Calculated properties

the gas-phase dissociation GeFI⁺ → GeI + F⁺; ωB97M-V//ωB97X-D3(BJ) (remark: not checked against measurements); ΔE$_{diss}$(0 K): 13.43 eV
cathodic half-reaction converting [Fe(C$_6$H$_4$O$_2$)(H$_2$O)$_4$]⁺ to neutral [Fe(C$_6$H$_4$O$_2$)(H$_2$O)$_4$] in aqueous media, ligand, in any protonation state: catecholate; ωB97M-V/C-PCM//B3LYP-D4 with no outer waters and a literature proton hydration energy (remark: the same calculation in ωB97M-V/SMD missed its lab check; a ligand is largely a radical, so the oxidation state is only formal); standard reduction potential E° versus the standard hydrogen electrode: 0.16 V
monoclinic ordered Hf$_{0.5}$Zr$_{0.5}$O$_2$ in Pc, Ti$_\text{Hf}$-H$_\text{i}$ associate, chemically ordered alloy, most stable configuration at every charge state; HSE06 (remark: the supercell may bias an open shell's anisotropy; not checked against measurements); Fermi level above E$_V$ at which the stable charge state changes between 0 and -2, for a hydrostatic volume change of -1.5%: 4.300 eV; Fermi level above E$_V$ at which the stable charge state changes between 0 and -2, for a hydrostatic volume change of +1.5%: 4.241 eV; (0/-2) charge transition level above the VBM at -2% biaxial strain in the (001) plane: 4.280 eV; (0/-2) charge transition level above the VBM at +2% biaxial strain in the (001) plane: 4.245 eV; ε(0/-2) − E$_{VBM}$ under [100] uniaxial stress at -1% strain: 4.236 eV; ε(0/-2) − E$_{VBM}$ under [100] uniaxial stress at +1% strain: 4.293 eV
α-SnO in P4/nmm, v$_\text{Sn}$-H$_\text{i}$ associate, charge -1, atom: O with 3 Sn at 2.10 to 2.13 Å, 2.5 Å from the defect; r²SCAN ΔSCF (remark: such values missed their lab check); binding-energy shift of the O 1s photoemission peak from its position in the defect-free material: -0.59 eV; initial-state contribution to the O 1s core-level shift relative to the perfect crystal: -0.75 eV; core-hole screening component of the oxygen 1s XPS chemical shift vs. the defect-free crystal: 0.16 eV
hydrogen interstitial (H_i) in a-In-Ga-Zn-O with In:Ga:Zn = 2:3:1, Δμ = 0 relative to ½H$_2$, E$_F$ = CBM, sample 8 with 174 atoms; r2SCAN (remark: a learned potential made the glass; the activation energy is too high, to judge by measurements); combined formation (lowest) and long-range migration energy, E$_f$ + E$_b$, in the +1 charge state: 0.20 eV
Mo(cyclo[CCHCHCHCH]) adsorbed on Mo/N-terminated β-Mo2N(001); RPBE//rev-vdW-DF2 (remark: the same calculation in rev-vdW-DF2 missed its lab check); E$_f$ [reference phases: Mo(s), CH$_4$(g), H$_2$(g)]: 7.13 eV
CH3C(C)CH3 adsorbed on Ru(10-11); rev-vdW-DF2 (remark: this method missed its lab check); formation energy w.r.t. CH$_4$(g) + H$_2$(g): 2.06 eV
an isolated pair of neutral Y atoms, lowest electronic state found, relative to the separate atoms; scalar-relativistic CCSD(T) (remark: not checked against measurements); interaction energy ΔE$_{int}$ at 0.3 Å: 9504.3 eV; interaction energy ΔE$_{int}$ at 0.5 Å: 2328.5 eV; interaction energy ΔE$_{int}$ at 0.6 Å: 1268.2 eV; interaction energy ΔE$_{int}$ at 0.7 Å: 759.0 eV; interaction energy ΔE$_{int}$ at 0.8 Å: 482.9 eV; interaction energy ΔE$_{int}$ at 0.9 Å: 314.9 eV
rearranged hydroxylated hexagonal La$_2$O$_3$(0001) surface with OH groups, after substitution of F for 2.5 OH per nm², reaction OH(surface) + HF(g) → F(surface) + H2O(g), surface area of 1.20 nm² per cell; r²SCAN+rVV10 (remark: not checked against measurements); integral reaction energy at this coverage, averaged from zero coverage: -0.92 eV; average reaction energy from 0.8 per nm² to this coverage: -0.92 eV
amorphous InGaZnO_x (In/Ga/Zn molar ratio 2/1/1), Zn atom (bonded to 4 O; 2.72 Å from the defect) at an O vacancy holding one H (charge -1; as H on metal; the missing O was bonded to 2 In and 1 Ga; nearest metals In at 1.9 Å, Ga at 2.1 Å, In at 2.3 Å, Zn at 2.7 Å and Zn at 3.2 Å); LAK on r²SCAN geometries (remark: such values missed their lab check; a learned potential made the glass; it may ionize in a larger cell; metals trap two of the electrons, and in HSE06 such forms are almost never as stable as charge +1); ⁶⁷Zn quadrupolar coupling constant C_Q: -23.2 MHz
wurtzite GaN in P63mc, interstitial O, neutral, 1e20 defects/cm³; HSE06 (partly with r²SCAN force constants) + T-matrix and Boltzmann transport (remark: the same calculation in r2SCAN missed its lab check); average phonon-defect scattering rate at 1 THz due to force-constant changes only: 0.78 ns⁻¹; average phonon-defect scattering rate at 1.5 THz due to force-constant changes only: 5.7 ns⁻¹; average phonon-defect scattering rate at 2 THz due to force-constant changes only: 33 ns⁻¹; average phonon-defect scattering rate at 3 THz due to force-constant changes only: 94 ns⁻¹; average phonon-defect scattering rate at 4 THz due to force-constant changes only: 50 ns⁻¹; average phonon-defect scattering rate at 6 THz due to force-constant changes only: 33 ns⁻¹
amorphous InGaZnO$_4$ with a low mass density of 5.24 g cm⁻³, O atom (of a hydroxyl; neighbours Zn at 2.01 Å (which has 4 O), Zn at 2.10 Å (4 O), Zn at 2.19 Å (4 O); H at 0.988 Å; 0.99 Å from the defect) at interstitial H (charge -1; as a hydroxyl; nearest metals Zn at 2.4 Å, Zn at 2.5 Å, Zn at 2.6 Å, In at 3.1 Å and Ga at 3.3 Å); r²SCAN ΔSCF (remark: a learned potential made the glass; metals trap two of the electrons, and in HSE06 such forms are almost never as stable as charge +1; includes a lasting rearrangement of the glass; without the cell's charged background, about 0.2 eV higher per unit of positive charge); O 1s XPS binding energy shift vs. the mean over O atoms in the defect-free film: 1.00 eV